PBEsol + Boltzmann transport with a constant mean free path run on Li2Sb (space group P-62c, #190), r2SCAN-optimized geometry (remark: the same calculation in r2SCAN missed its lab check; may not be converged; so anisotropic that a polycrystal's value can lie far from the mean) finished: apparent Hall density at T = 295 K based on the magnitude of the average RH = 1.57 ×10²² cm⁻³
r2SCAN with spin–orbit coupling + Boltzmann transport with a constant mean free path run on SnP3 (space group R-3m), r2SCAN structure (remark: the same calculation in r2SCAN missed its lab check) finished: apparent Hall density at T = 295 K based on the magnitude of the average RH = 2.74 ×10²² cm⁻³, Hall mobility at 295 K normalized to a 1 nm mean free path = 0.834 cm² V⁻¹ s⁻¹
PBEsol + Boltzmann transport with a constant mean free path run on MoAl5 (space group P6322), r2SCAN structure (remark: the same calculation in r2SCAN missed its lab check) finished: apparent Hall density at T = 295 K based on the magnitude of the average RH = 1.94 ×10²² cm⁻³, Hall mobility at 295 K normalized to a 1 nm mean free path = 1.26 cm² V⁻¹ s⁻¹
LAK + Boltzmann transport with a constant mean free path run on FeScB4 (space group Pbam, #55), r2SCAN-relaxed structure, c < a < b (remark: the same calculation in r2SCAN missed its lab check) finished: apparent Hall density at T = 295 K based on the magnitude of the average RH = 1.55 ×10²² cm⁻³, Hall mobility at 295 K normalized to a 1 nm mean free path = 1.51 cm² V⁻¹ s⁻¹
PBEsol + Boltzmann transport with a constant mean free path run on Pb3Lu5 (space group P63/mcm, #193), r2SCAN-optimized geometry (remark: the same calculation in r2SCAN missed its lab check) finished: apparent Hall density at T = 295 K based on the magnitude of the average RH = 0.704 ×10²² cm⁻³, Hall mobility at 295 K normalized to a 1 nm mean free path = 2.21 cm² V⁻¹ s⁻¹
r2SCAN + Boltzmann transport with a constant mean free path run on NaCl-type scandium monoselenide, r2SCAN-optimized geometry (remark: this method missed its lab check; the lattice has imaginary phonons at 295 K in one or more functionals) finished: apparent Hall density at T = 295 K based on the magnitude of the average RH = 3.12 ×10²² cm⁻³, Hall mobility at 295 K normalized to a 1 nm mean free path = 2.09 cm² V⁻¹ s⁻¹
r2SCAN with spin–orbit coupling + Boltzmann transport with a constant mean free path run on CsCl-type ZnLa, r2SCAN-optimized geometry (remark: the same calculation in r2SCAN missed its lab check; the lattice has imaginary phonons at 295 K in one or more functionals) finished: apparent Hall density at T = 295 K based on the magnitude of the average RH = 4.53 ×10²² cm⁻³, Hall mobility at 295 K normalized to a 1 nm mean free path = 1.12 cm² V⁻¹ s⁻¹
r2SCAN with spin–orbit coupling + Boltzmann transport with a constant mean free path run on Cu2BaP4 (space group Fddd, #70), crystal structure from r²SCAN, cell edges a, b, c in order of increasing length (remark: the same calculation in r2SCAN missed its lab check) finished: apparent Hall density at T = 295 K based on the magnitude of the average RH = 4.00 ×10²² cm⁻³, Hall mobility at 295 K normalized to a 1 nm mean free path = 0.160 cm² V⁻¹ s⁻¹
r2SCAN with spin–orbit coupling + Boltzmann transport with a constant mean free path run on SnCdNa2 (space group P63/mmc, #194), r2SCAN-optimized geometry (remark: the same calculation in r2SCAN missed its lab check; its Fermi surface is small, so slight doping could change this greatly; so anisotropic that a polycrystal's value can lie far from the mean) finished: apparent Hall density at T = 295 K based on the magnitude of the average RH = 0.0617 ×10²² cm⁻³, Hall mobility at 295 K normalized to a 1 nm mean free path = 4.47 cm² V⁻¹ s⁻¹
HSE06 + Boltzmann transport with a constant mean free path run on IrCa5 (space group Pnma, #62), r2SCAN-relaxed structure, c < a < b (remark: the same calculation in r2SCAN missed its lab check) finished: apparent Hall density at T = 295 K based on the magnitude of the average RH = 0.944 ×10²² cm⁻³, Hall mobility at 295 K normalized to a 1 nm mean free path = 2.32 cm² V⁻¹ s⁻¹
r2SCAN + Boltzmann transport with a constant mean free path run on Ga2NiY (space group Cmcm, #63), crystal structure from r2SCAN, cell edges a, c, b in order of increasing length (remark: this method missed its lab check; so anisotropic that a polycrystal's value can lie far from the mean) finished: apparent Hall density at T = 295 K based on the magnitude of the average RH = 2.55 ×10²² cm⁻³, Hall mobility at 295 K normalized to a 1 nm mean free path = 1.39 cm² V⁻¹ s⁻¹
r2SCAN + Boltzmann transport with a constant mean free path run on Ru2Si (space group Pnma, #62), r2SCAN-relaxed structure, b < a < c (remark: this method missed its lab check) finished: apparent Hall density at T = 295 K based on the magnitude of the average RH = 6.47 ×10²² cm⁻³, Hall mobility at 295 K normalized to a 1 nm mean free path = 0.778 cm² V⁻¹ s⁻¹